We ran r2SCAN+D4 on α-P4S4 (C2/c) and found that its magnetic moment per atom is 0.00 μB/atom.

When YCu2O4 (C2/c) is calculated with Meep, on r2SCAN+U with the gap of HSE06, the polarization extinction ratio (PER) of the wire grid at 193 nm is 7.9 dB and the wire grid polarizer transmission (193 nm) is 42 %.

We ran r2SCAN+rVV10 on the (112) Cu2BeGeTe4 surface (I-4) (remark: may be polar) and found that its surface energy σ is 0.56 J/m^2.

When RbIn2As2 (C2/m) is calculated with DFT-r2SCAN, the lowest principal value of ρ_e-ph at room temperature from r2SCAN with any correction for spin-orbit interaction is 30.17 μΩ-cm.

We ran DFT-HSE06 on MgZn4Se5 (P3m1) and found that its electronic part of the relative permittivity (ε_el) is 5.60, its frequency of the softest optical mode at the Brillouin-zone center is 20 1/cm and its highest Γ-point phonon frequency including LO–TO splitting is 338 1/cm.

We ran DFT-r2SCAN on the (103) surface of Sc2RhAl (P4/mmm) and found that its E_vac − E_F is 3.65 eV.

When Sc2GeTe4 (C2/m) is calculated with DFT-r2SCAN, the r2SCAN electronic dielectric constant is 14.71.

We ran DFT-r2SCAN on SrAgGe2 (Cmcm) and found that its magnetic moment per atom is 0.00 μB/atom.

We ran DFT-r2SCAN on the (101) ScNiP surface (Pnma) (spin-unpolarized) and found that its E_vac − E_F is 3.12 eV.

When Sr8AuN4 (R-3m) is calculated with r2SCAN+rVV10, the magnetic moment per atom is 0.00 μB/atom.

We ran DFT-r2SCAN on LaMgCu (P-62m) and found that its theoretical density is 5.25 g/cm³, its decomposition energy ΔE_d (compound minus competing phases) is 9 meV per atom, its cohesive energy per atom is 3.34 eV atom⁻¹ and its N(E_F) is 0.90 per eV per atom.

When zinc cyanamide (I-42d) is calculated with DFT-HSE06, the BTE-calculated a-axis lattice thermal conductivity κ_L at room temperature at the HSE06 level is 7.63 W m-1 K-1, the HSE06-BTE κ_l ∥ b at room temperature is 7.63 W m-1 K-1, the c-axis lattice thermal conductivity at room temperature from the Boltzmann transport equation with HSE06 is 8.44 W m-1 K-1, the phonon mean free path at which the normalized cumulative κ_L reaches 0.5 (BTE with HSE06, T = 300 K) is 66.0 nm, the average lattice thermal conductivity without isotope scattering at room temperature from the Boltzmann transport equation using HSE06 is 8.04 W m-1 K-1 and the τ_4ph⁻¹/τ_tot⁻¹ for heat-carrying phonons at room temperature (HSE06, Boltzmann equation) is 26.8 %.

When ScTi4N5 (I4/m) is calculated with DFT-PBEsol, the room-temperature resistivity is 17.8 μΩ-cm.

We ran r2SCAN, for the best-conducting or the mean polarisation on Sc5SiSe5 (Cm) and found that its lowest plasmon energy ħω_p (highest-conductivity or averaged polarization) is 0.86 eV.

When Er2CuCd (Fm-3m) is calculated with DFT-r2SCAN, the theoretical density is 9.42 g/cm³, the decomposition energy ΔE_d (compound minus competing phases) is 64 meV per atom and the N(E_F) is 0.71 per eV per atom.

We ran r2SCAN+rVV10 on GeAs2S6 (R3) and found that its theoretical density is 3.37 g/cm³, its decomposition energy ΔE_d (compound minus competing phases) is 196 meV per atom and its cohesive energy per atom is 3.22 eV atom⁻¹.

We ran Meep, on r2SCAN with the gap of HSE06 on Ca10Al6Ge9 (R-3m) and found that its polarization extinction ratio (PER) of the wire grid at 193 nm is 12.0 dB and its wire grid polarizer transmission (193 nm) is 27 %.

We ran DFT-HSE06 on CdGa4O7 (C2/c) and found that its magnetic moment per atom is 0.00 μB/atom.

We ran DFT-r2SCAN on the (3-2-12) Sr6CdZr(BO3)6 surface (R-3) and found that its surface energy σ is 0.83 J/m^2.

When the (201) TaGe surface (P2_13) is calculated with DFT-r2SCAN, the E_vac − E_F is 4.33 eV.

We ran DFT-r2SCAN on the (112) surface of Sc3Ir4Al (Pmmm) and found that its surface energy σ is 2.04 J/m^2.

We ran r2SCAN+D4 on AlGeTe3 (P-31m) and found that its maximum directional lattice thermal conductivity at room temperature from the Boltzmann transport equation with r2SCAN is 5.19 W m-1 K-1.

We ran DFT-r2SCAN on K4SnO4 (P-1) and found that its ΔH_f is -1.68 eV atom⁻¹.

We ran r2SCANh on Y2CS (R-3m) and found that its magnetic moment per atom is 0.00 μB/atom.

When YMoN2 (Pnma) is calculated with DFT-r2SCAN, the volume is 12.0 Å³ per atom.

When Cu2InGaSeS3 (P1) is calculated with DFT-r2SCAN, the ΔH_f is -0.64 eV atom⁻¹.

When V5Ge3B (P6_3/mcm) is calculated with DFT-r2SCAN, the shear modulus is 127 GPa and the modulus of elasticity in tension is 289 GPa.

When Sc2GeS (R-3m) is calculated with DFT-r2SCAN, the phonon mean free path at 50% cumulative lattice thermal conductivity at room temperature (BTE, r2SCAN) is 25.8 nm and the fractional four-phonon contribution to the inverse lifetime of heat-carrying phonons at room temperature from Boltzmann transport theory at the r2SCAN level is 10.3 %.

When the (0001) Zr5Sn3B surface (P6_3/mcm) is calculated with DFT-r2SCAN, the surface energy σ is 1.65 J/m^2.

When CuIn3P2Te2 (P-4m2) is calculated with r2SCANh, the computed band gap is 0.82 eV.

We ran Boltzmann equation in the hybrid HSE06 on V2O3F (Cmcm) (remark: without scattering by spins) and found that its lattice thermal conductivity anisotropy ratio κ_max/κ_min at room temperature (BTE, HSE06) is 1.99, its lattice thermal conductivity along the least conductive direction at room temperature (BTE, HSE06) is 12.31 W m-1 K-1 and its κ_l,avg (HSE06, T = 300 K) is 19.5 W m-1 K-1.

We ran r2SCAN+rVV10 on PtGeS (Pca2_1) and found that its magnetic moment per atom is 0.00 μB/atom.